a shorted capacitor of polar (Pca21) Hf0.5Zr0.5O2 (001) between Ti-ended TiN(111) electrodes, 8 cation planes thick, ordered alloy, rock-salt TiN strained to fit the film, abrupt single-domain model, polarization counted from cubic fluorite, with 1/6 O removed for each outermost cation at its top interface, polarized toward the top interface / TASK on r2SCAN+rVV10 geometries (remark: not checked against measurements; a band edge is near the Fermi level in r2SCAN+rVV10, so carriers may spill into the film; electrons in the film probably pin an interface's barrier; the reference film became distorted at an interface) / n-type Schottky barrier shift at the top interface with respect to the stoichiometric case: -0.19 eV